Simulation summary

Crystal & Space group & Case & Theory & Onset of strong absorption (10 per μm) [eV] & Reflectance at 589 nm [%] & Refractive index at 589 nm & Extinction coefficient at 589 nm & Refractive index at 193 nm & Extinction coefficient at 193 nm \\
\hline
RbAs$_4$N$_3$O$_6$ & P6/mmm, #191 & in the KAs$_4$N$_3$O$_6$ lattice & SOGGA & 3.869 & 13.27 & 2.146 & 0.000 & 2.113 & 1.384 \\